optB88-vdW run on ordered Cd0.125Zn0.875O (Pmm2, No. 25), N_{O} (site 1 of 5), 1 in 16 (remark: doubtful: the moment doesn't fit the electron count, so bands are partly filled on this k-mesh) finished: net spin magnetic moment per cell = 0.798 μ_B, largest local spin magnetic moment μ_spin = 0.366 μ_B
DFT-PBEsol run on (0 0 1) Pd8AuIn2 surface (Immm, No. 71), 12.0 Å film finished: calculated E_gap = 0.0 eV
DFT-PBEsol run on KAcCl4 (P4/mmm, No. 123), Li_{K}, 1 in 4 finished: energy of substitution = 0.9 eV
hybrid DFT (HSE06) run on CsRbCd2SbAs (Imm2, No. 44) finished: formation energy from the elements = -0.5 eV per atom
hybrid DFT (HSE06) run on Y2VO5 (C2/c, No. 15), Cr_{V}, 1 in 4 finished: calculated widest gap in the density of states around EF = 2.750 eV, calculated electronic gap between occupied and empty levels = 2.750 eV, net spin magnetic moment per cell = 5 μ_B, largest local spin magnetic moment μ_spin = 1.621 μ_B
DFT (LDA) run on (1 1 0) Ta2Ir2AlSb surface (I-42d, No. 122), 4.3 Å film finished: WF = 4.6 eV
optB86b-vdW run on (11-20) HfAuIn surface (P-6m2, No. 187), 11.7 Å film finished: WF = 4.6 eV
PET-OMat-S (machine-learned potential) run on ZrNbFe2P2 (Pmn21, No. 31) finished: mean atomic volume = 13 Å3/atom